Relaxed structures from a DFT study of the reaction Ru(cymene)(chd)* → Ru(cymene)* + chd* on Ru(10-15) precovered with 5.9 O per nm²

They can include metastable forms and reference structures, such as a clean host or a free molecule. Learned potentials proposed many of the starting structures, and made any amorphous part.

A slab (O10Ru100), relaxed in rev-vdW-DF2 with the first 50 atoms held:
110
Lattice="14.2115 0 0 -6.4626 11.9131 0 0 0 25" pbc="T T F"
Ru 7.378 0.919 6
Ru 6.086 3.301 6
Ru 4.793 5.684 6
Ru 3.501 8.067 6
Ru 2.208 10.449 6
Ru 0.273 0.148 6.134
Ru -1.02 2.53 6.134
Ru -2.312 4.913 6.134
Ru -3.605 7.296 6.134
Ru -4.897 9.678 6.134
Ru 4.793 1.058 6.803
Ru 3.501 3.441 6.803
Ru 2.208 5.824 6.803
Ru 0.916 8.206 6.803
Ru -0.377 10.589 6.803
Ru 11.899 0.287 6.937
Ru 10.607 2.67 6.937
Ru 9.314 5.053 6.937
Ru 8.022 7.435 6.937
Ru 6.729 9.818 6.937
Ru 2.208 1.198 7.607
Ru 0.916 3.581 7.607
Ru -0.377 5.963 7.607
Ru -1.669 8.346 7.607
Ru -2.962 10.729 7.607
Ru 9.314 0.427 7.741
Ru 8.022 2.81 7.741
Ru 6.729 5.192 7.741
Ru 5.437 7.575 7.741
Ru 4.144 9.957 7.741
Ru -0.377 1.338 8.411
Ru -1.669 3.72 8.411
Ru -2.962 6.103 8.411
Ru -4.254 8.485 8.411
Ru -5.547 10.868 8.411
Ru 6.729 0.567 8.544
Ru 5.437 2.949 8.544
Ru 4.144 5.332 8.544
Ru 2.852 7.714 8.544
Ru 1.559 10.097 8.544
Ru 11.25 1.477 9.214
Ru 9.957 3.86 9.214
Ru 8.665 6.242 9.214
Ru 7.372 8.625 9.214
Ru 6.08 11.008 9.214
Ru 4.144 0.706 9.348
Ru 2.852 3.089 9.348
Ru 1.559 5.471 9.348
Ru 0.267 7.854 9.348
Ru -1.026 10.237 9.348
Ru 8.672 1.638 10.044
Ru 7.362 3.997 10.004
Ru 6.095 6.384 10.012
Ru 4.795 8.769 10.007
Ru 3.506 11.148 10.008
Ru 1.567 0.838 10.114
Ru 0.281 3.243 10.126
Ru -1.008 5.59 10.119
Ru -2.33 7.997 10.086
Ru -3.603 10.373 10.136
Ru 6.078 1.766 10.8
Ru 4.772 4.123 10.828
Ru 3.5 6.529 10.783
Ru 2.198 8.885 10.804
Ru 0.877 11.278 10.84
Ru 13.168 0.967 10.921
Ru 11.864 3.349 10.912
Ru 10.631 5.753 10.933
Ru 9.276 8.123 10.912
Ru 7.982 10.498 10.92
Ru 3.497 1.891 11.649
Ru 2.188 4.275 11.662
Ru 0.916 6.627 11.656
Ru 6.714 8.262 11.714
Ru -0.364 9.077 11.659
Ru 5.447 10.624 11.726
Ru -1.644 11.466 11.66
Ru 10.566 1.094 11.823
Ru 9.379 3.526 11.761
Ru 7.999 5.949 11.761
Ru 0.88 2.019 12.309
Ru -1.651 6.805 12.311
Ru -0.396 4.42 12.392
Ru -3.089 9.127 12.411
Ru -4.372 11.496 12.401
Ru 5.368 6.039 12.478
Ru 4.124 8.386 12.472
Ru 2.869 10.85 12.483
Ru 8.117 1.207 12.588
Ru 6.702 3.637 12.56
Ru 12.602 2.146 13.134
O 8.335 4.56 13.145
Ru 8.682 9.329 13.072
Ru 7.391 11.761 13.068
O 3.718 0.483 13.186
Ru 11.332 4.692 13.243
Ru 2.918 6.218 13.218
Ru 10.03 6.894 13.183
Ru 4.147 3.898 13.332
O -1.437 8.504 13.306
Ru 1.698 8.529 13.306
Ru 0.328 10.969 13.419
Ru 5.506 1.425 13.503
O 9.769 0.572 13.617
O 7.192 2.315 13.99
O -1.249 3.815 14.109
O 10.527 5.803 14.62
O 0.931 9.492 14.63
O 4.448 2.745 14.674
O 5.937 0.004 14.772
